Computed values

Q: What does HSE06 ΔSCF on r2SCAN+rVV10 geometries give for a C atom (bonded to 3 H and Al; C-Al 1.96 Å; one of 2 alike) of intact adsorbed AlMe3 on amorphous SiO₂ surface with OH at an areal density of 4.1 nm⁻² (coverage 0.69 per nm²) (remark: not checked against measurements; one small patch, and a learned potential made the glass; the surface is metastable, as it has a lower form; at best metastable, as a reacted form is lower)?
A: The C 1s core-level shift (CLS) referenced to C coordinated by 3 H and Al in the free AlMe3 molecule is -1.36 eV.